Calculated properties

At the ωB97M-V/C-PCM//B3LYP-D4 level, the aqueous cleavage of the Si-O bond of Si(OSiH3)2(OH)-OH (a cluster model of SiO2) by water (3 further explicit waters, in pure water, associative path) (remark: this method missed its lab check; the change with temperature is unreliable) shows a log10 of the Eyring rate per bond in s⁻¹ (80 °C, in pure water) of -3.2 and a log10 of the Eyring rate per bond in s⁻¹ (160 °C, in pure water) of -2.2.
At the LDA + Landauer transport level, L1₂ Al3Sc Σ11 (113)[1-10] symmetric tilt grain boundary with Mn replacing Sc (solute coverage of 0.9 nm⁻²) (remark: the same calculation in r2SCAN missed its lab check on pure metals' clean boundaries; what a magnetic solute adds depends strongly on the functional; may not be converged) shows a specific resistance of one spin channel alone (spin up) of 3.46 fΩ m² and a specific resistance of one spin channel alone (spin down) of 3.46 fΩ m².
According to r2SCAN on r2SCAN+rVV10 geometries, a surface Al atom (bonded to 3 N; 2.8 Å below the adsorbate-free surface's top heavy atom) beside intact adsorbed BF3 on bare AlN(10-10) surface (adsorbed at an areal density of 1.08/nm²) (remark: at best metastable, as a reacted form is lower; a bond of the surface opens) has a Bader charge of Al (ground state) of 2.35 e and a Bader charge of Al (with the core hole, counting its charge) of 2.50 e.
According to RPBE on r2SCAN geometries, Pt(Ni) in Ni2Al3 (P-3m1, No. 164) (chemical potentials bounded by the elemental phases or spontaneous vacancy formation, competing compounds not considered) (remark: not checked against measurements) has a solution energy (Ni-rich, Pt from bulk Pt) of -0.80 eV and a solution energy (Al-rich, Pt from bulk Pt) of -2.29 eV.
According to PBEsol on HSE06 geometries, F on O's site next to Mg on Zr's site in monoclinic ZrO2 (P21/c) (charge 0, spin 1/2, on the O site with 3 Zr at a mean 2.09 Å, about C1 symmetry, nucleus: O with 3 Zr at 2.05 to 2.21 Å, 2.66 Å from the atom with the most spin) (remark: this charge is never the stable one) has an isotropic ¹⁷O hyperfine coupling a of -9.05 MHz, an axial ¹⁷O hyperfine coupling b (A∥ = a + 2b) of -15.2 MHz, a quadrupole coupling eQVzz/h of ¹⁷O of -1.73 MHz and a net spin on the atom (in its Voronoi cell) of 0.097 electrons.
At the r2SCAN+rVV10 level, the band of the O-H stretch of weakly hydrogen-bonded OH bonded to Si (the higher in wavenumber of 2 such; 2 modes per cell) at the reacting site before the step O-SiMe3* + MoO2Cl2 → O-MoO2Cl* + SiMe3Cl (earlier: SiMe3(NMe2) binds at O-H and loses NMe2 as HNMe2) on α-cristobalite SiO2(101) surface with 4.9 single silanol groups per nm² (A_cell = 1.6 nm²) (remark: such values missed their lab check in r2SCAN+rVV10) shows a harmonic wavenumber (intensity-weighted mean) of 3751 cm-1 and a harmonic wavenumber with D in place of H of 2732 cm-1.
According to r2SCAN, interstitial O near the interface of amorphous Al2O3 on amorphous SiO2 (4.7 Å into the amorphous Al2O3 from interface 1, bonded to 2 Al + 1 O at charge +1, bonded to 3 Al at charge -2) (remark: one site in one model; shallow levels aren't counted; includes a wider rearrangement of the stack; the defect moves or rebonds away from this site; its depth differs with its charge) has a stable charge with the Fermi level at the VBM of amorphous Al2O3 of 0.00 e and a stable charge with the Fermi level at the CBM of amorphous Al2O3 of -2 e.
According to RPBE on rescaled r2SCAN geometries, a free-standing [100] NW (diameter 1.04 nm) of TiSi2 (Cmcm, No. 63) (21 atoms per unit cell, composition Ti7Si14) has a density of states at the Fermi level of 0.408 states/(eV atom).
At the rev-vdW-DF2 level, the conversion of adsorbed RuCl2 and adsorbed hydrogen into adsorbed RuCl and adsorbed HCl on Al/Ru-terminated RuAl(110) (remark: this method puts whole depositions too far uphill) shows a reaction energy (each species adsorbed separately) of 1.39 eV.
At the LDA on r2SCAN+rVV10 geometries level, a short-circuited W(110)/Hf0.5Zr0.5O2(001)/W(110) capacitor with a polar Pca2_1 film (8 cation planes thick, ordered alloy, bcc W strained to the film, abrupt single-domain model, polarization referenced to cubic fluorite, at the top interface all outermost cations replaced by V and 1/2 O added per outermost cation, P pointing away from the top interface) (remark: not checked against measurements; sensitive to spin) shows a shift of the top interface's electron barrier from the stoichiometric interface's of 0.48 eV.
At the harmonic transition-state theory on rev-vdW-DF2 level, the reaction Pt(CH3)3(Cp)* → Pt(CH3)3* + (Cp)* on Si-terminated PtSi(011) (axes b < a < c) precovered with 3.8 CH3 per nm² (lateral cell area: 1.58 nm²) (remark: this method missed its lab check on clean surfaces' barriers; the barrier may be too high, as the path starts above the reactants' lowest state; the saddle has no imaginary mode on a rigid slab; may be too fast, as any rise to the separated fragments isn't counted; further bonds break past the saddle) shows a log10 of the forward rate constant in s⁻¹ (200 °C) of 1.0, a log10 of the forward rate constant in s⁻¹ (300 °C) of 3.1, a log10 of the forward rate constant in s⁻¹ (400 °C) of 4.6 and a log10 of the reaction probability per collision from the gas (300 °C, if the layer doesn't block it) of -3.3.
According to DD-RSH-CAM, Rh(Si) in zircon (ZrSiO4) (remark: less sure for a partly filled d or f shell) has a transition level above valence band (-2/-3) of 6.47 eV and a transition level below conduction band (-2/-3) of 1.53 eV.
At the HSE06 level, Ti(Ga) in zinc-blende GaAs (F-43m, No. 216) (charge 0, spin 1/2, about D2d symmetry, nucleus: Ga with 4 As at 2.45 to 2.46 Å, 4.01 Å from the atom with the most spin, mean of 4 alike) (remark: the isotropic part lacks core polarization) shows an isotropic ⁶⁹Ga hyperfine coupling a of 0.87 MHz and an axial ⁶⁹Ga hyperfine coupling b (A∥ = a + 2b) of -0.65 MHz.
At the HSE06 level, the Al(Hf)-Cu(i) associate in monoclinic HfO2 (P2_1/c, No. 14) (charge -1, spin 1/2, about C1 symmetry, nucleus: Hf with 7 O at 2.08 to 2.28 Å and 1 Cu at 2.60 Å, 2.6 Å from the atom with the most spin) (remark: this charge is never the stable one) shows a net spin on the atom (in its Voronoi cell) of 0.158 electrons, a net s spin on the atom (in its PAW sphere) of 0.002 electrons, a net p spin on the atom (in its PAW sphere) of 0.004 electrons and a net d spin on the atom (in its PAW sphere) of 0.139 electrons.
At the transition-state theory on CCSD(T)//PBE0-D3(BJ) level, the gas-phase reaction Rh(Me-amd)(CO)2 + H2 → RhH(CO)2 + HMe-amd (Me-amd: N,N'-dimethylacetamidinato) (remark: not checked against measurements; the saddle lies below the separated products; a lower saddle may have been missed; oxidative addition wasn't searched) shows a log10 of the rate per molecule in s⁻¹ under 100 Pa of the co-reactant (400 °C) of -2.3.
According to r2SCAN+rVV10//rev-vdW-DF2, the surface reaction N2H4(ads) → 2 NH2(ads) on Mo(321) with 2.4 preadsorbed Cp ligands per nm² (lateral cell area: 1.67 nm²) (remark: the same calculation in rev-vdW-DF2 missed its lab check on clean surfaces' barriers; the layer has a lower arrangement that the search missed; any barrier to entering the layer is left out) has an energy of the transition state relative to the gas-phase reactant of -1.18 eV.
At the PBEsol (partly with r2SCAN force constants) + T-matrix and Boltzmann transport level, a substitutional erbium impurity at the indium site in bixbyite indium(III) oxide (Ia-3) (In site with C2 symmetry, charge state +2, free-carrier scattering neglected) (remark: the same calculation in r2SCAN missed its lab check on dopants that give free carriers; the defect's scattering is probably a little low) shows a threshold defect concentration (lowering the lattice thermal conductivity at 300 K by 10%) of 4.2e+19 cm⁻³ and a threshold defect concentration (lowering the lattice thermal conductivity at 300 K by 50%) of 7.8e+20 cm⁻³.
At the transition-state theory on rev-vdW-DF2 on r2SCAN+rVV10 geometries level, one He atom on free-standing monolayer 1H-WS2 with a vacancy of one W and three of its S neighbours (cut from the upper face) (remark: not checked against measurements; the defect has reconstructed, with an atom moved to another site; rough, by a factor of ten or more; no tunnelling) shows a log10 of the rate of crossing the barrier through the sheet in s⁻¹ (per opening, from the gas at 1 bar, 25 °C) of -25.7 and a log10 of the rate of crossing the barrier through the sheet in s⁻¹ (per opening, from the gas at 1 bar, 400 °C) of -7.6.
According to r2SCAN, a boron-for-carbon substitution adjacent to a vanadium-for-silicon substitution in 4H-SiC (P6_3mc, No. 186) (4H polytype, charge 0, on the C site with 4 Si at 1.89 Å and the Si site with 4 C at 1.88 to 1.89 Å, atom: B with 1 V at 1.94 Å and 3 Si at 1.95 Å, part of the defect) has a Bader charge of B (ground state) of -2.02 e.
According to harmonic transition-state theory on optB88-vdW//rev-vdW-DF2, CHCCH(O)CHCCH(a) → CHCCHCH(O)CC(a) + H(a) on the Rh(100) facet (remark: the same calculation in rev-vdW-DF2 missed its lab check on barriers) has a log10 of the forward rate constant in s⁻¹ (200 °C) of 4.1, a log10 of the forward rate constant in s⁻¹ (300 °C) of 5.8, a log10 of the forward rate constant in s⁻¹ (400 °C) of 6.9 and a log10 of the backward rate constant in s⁻¹ (300 °C, per site at unit coverages) of 7.0.
At the LDA level, rock-salt MgO with 2 B on Mg sites and 1 Mg vacancy in a 16-formula-unit supercell (lowest arrangement found, stress-free, space group Fmm2, pseudocubic axes a ≤ b ≤ c) (remark: the same calculation in PBEsol on the r2SCAN+rVV10 structure missed its lab check) shows an optical permittivity along a of 3.04, an optical permittivity along b of 3.04 and an optical permittivity along c of 3.06.
According to PBEsol on HSE06 geometries, the S(O)-S(O) associate in B4 ZnO (charge +1, spin 1/2, about Cs symmetry, nucleus: Zn with 2 O at 1.89 Å and 2 S at 2.27 Å, 2.27 Å from the atom with the most spin) (remark: this charge is never the stable one; the isotropic part lacks core polarization) has an isotropic ⁶⁷Zn hyperfine coupling a of -9.40 MHz and an axial ⁶⁷Zn hyperfine coupling b (A∥ = a + 2b) of 2.49 MHz.
At the r2SCAN level, the S(P)-H(i) associate in zinc-blende GaP (charge 0, C3v symmetry, local vibrational mode: the 2nd highest of 3 found about its light atoms, a bend or wag of H across its bond to Ga, 2-fold degenerate) shows a share of the mode's kinetic energy (on the defect's H) of 0.98.
According to rev-vdW-DF2, the reaction Ta(CH3)3Cl2* + H* → Ta(CH3)3Cl* + HCl* on Al-terminated Al3Ta(110) precovered with 17.2 H per nm² (1.4 nm² cell) (remark: this method missed its lab check on clean surfaces' barriers; the surface itself rearranges; the layer rearranges into a higher form than its reference, and a lower one may exist; the barrier may be too high, as the path starts above the reactants' lowest state; the search may have missed a lower arrangement of the layer; may include a further rebuilding of the surface; the path's real top is probably higher; a lower path may have been missed; only an estimate, as no saddle converged) has an activation barrier from the separately adsorbed reactants of 3.29 eV.
According to r2SCAN+rVV10, N/H anion-codoped Pca21 HfO2, N on 3.12% and H on 3.12% of the anion sublattice (Hf32O60N2H2 cell at zero stress, most favorable ferroelectric switching path found without constraints in 32 formula units) has a volume per cation site (at the transition state) of 32.99 Å³ and a theoretical band gap (at the transition state) of 4.3 eV.
According to PBEsol (partly with r2SCAN force constants) + T-matrix and Boltzmann transport, Ti(i) in cubic BP (defect charge +1, spin moment 3 μ_B, concentration 1·10²⁰ cm⁻³, neglecting scattering by free electrons and holes) (remark: the same calculation in r2SCAN missed its lab check on dopants that give free carriers; leaves out scattering by the defect's spin or reorientation) has a lattice thermal conductivity at 200 K of 310 W/(m K), a lattice thermal conductivity at 400 K of 146 W/(m K) and a lattice thermal conductivity at 600 K of 105 W/(m K).
According to PBEsol on HSE06 geometries, the Ga(Al)-N(O) associate in alpha-Al2O3 (charge 0, spin 1/2, about C1 symmetry, nucleus: Al with 5 O at 1.84 to 2.02 Å and 1 N at 2.01 Å, 2.01 Å from the atom with the most spin) (remark: the isotropic part lacks core polarization) has an isotropic ²⁷Al hyperfine coupling a of 6.27 MHz and an axial ²⁷Al hyperfine coupling b (A∥ = a + 2b) of 3.56 MHz.
According to r2SCAN+rVV10, an I atom (bonded to Hf; accepting an H bond from N; one of 3 alike) of intact adsorbed HfI4 on NH2-, OH- and NH-terminated amorphous Si2N2O (1.7, 3.4 and 3.4 per nm², respectively) (adsorbed at an areal density of 0.85/nm²) (remark: one small patch, and a learned potential made the glass; the surface is metastable, as it has a lower form; a bond of the surface opens) has a bond length I-Hf of 2.81 Å, a hydrogen-bond length from H to its acceptor (accepted from N) of 2.93 Å and a height above the adsorbate-free surface's top heavy atom of 1.0 Å.
At the level of a collision-limit estimate on PBE0-D3(BJ) with Lindemann falloff, the gas-phase reaction CH2CCHCHCHCCH → CHCCHCHCHCCH + H (remark: not checked against measurements) shows a log10 of an upper bound on the rate constant in s⁻¹ (300 °C, in 100 Pa of N2) of -13.5.
According to r2SCAN ΔSCF on HSE06 geometries, an O atom (bonded to 3 Hf at 1.96 to 2.07 Å; 1.5 Å from the defect's centre; 2.2 Å into the amorphous HfO2 from the SiO2/HfO2 interface nearest the channel's upper face) at an O vacancy (charge +2; 1.6 Å into the amorphous HfO2 from the SiO2/HfO2 interface nearest the channel's upper face) in a stack of HfO2/SiO2 on Si(001) (remark: atoms' shifts narrowly missed their lab check; one small model of the interface; includes a wider rearrangement of the stack; atoms move off their sites; the defect has rebonded away from its first site; a final state kept from drawing electrons into an empty level; includes this model's interface dipole; not converged with the cell's size) has a core-level O 1s binding-energy shift (relative to the mean line inside the amorphous SiO2 on the channel's upper face without the defect) of -0.97 eV.
At the r2SCAN level, titanium-doped 4H-SiC (P6_3mc) containing 3.0×10²¹ cm⁻³ of substitutional Ti_Si (6.25% of that sublattice) (periodically repeated neutral dopants, k site coordinated by 4 C, r2SCAN lattice constants of the pristine host, site symmetry 3m, no SOC) (remark: the same calculation in HSE06 missed its lab check; another form is close in energy, and other methods may prefer it; other states lie between the host-like edges) shows a theoretical change in the band gap on doping (between the host-like band edges) of 0.080 eV.
At the binary-encounter-Bethe (BEB) theory on G0W0 levels//ωB97X-D3(BJ) level, gaseous MePO3H2 (name: methylphosphonic acid) (remark: not checked against measurements) shows an electron-impact ionization rate coefficient (Maxwellian electrons, kT = 2 eV) of 1.1e-16 m³/s, an electron-impact ionization rate coefficient (Maxwellian electrons, kT = 3 eV) of 1.2e-15 m³/s, an electron-impact ionization rate coefficient (Maxwellian electrons, kT = 5 eV) of 1e-14 m³/s and an electron-impact ionization rate coefficient (Maxwellian electrons, kT = 10 eV) of 6.3e-14 m³/s.